## PbSnZrBa3O9 [P3m1, No. 156]
MACE-MPA-0 (machine-learned potential) results
elastic Debye temperature: 428.4 K

## BaSb2O6 [C2/m, No. 12]
HISS results
elastic Debye temperature: 389.6 K

## LiIrSe2 [P-3m1]
DFT-LDA results
elastic Debye temperature: 289.4 K

## Co2RuW [P4/mmm, No. 123]
HSE12s results
elastic Debye temperature: 539.2 K

## GaAlCaSr [F-43m, No. 216]
GGA-PBEsol results
elastic Debye temperature: 286.3 K

## AlIn4PAs4 [Imm2, No. 44]
GGA-PBEsol results
elastic Debye temperature: 267.0 K

## Au2RhY [I4/mmm, No. 139]
GGA-PBEsol results
elastic Debye temperature: 262.9 K

## Li6KAsO6 [R-3m, No. 166]
GGA-PBEsol results
elastic Debye temperature: 671.2 K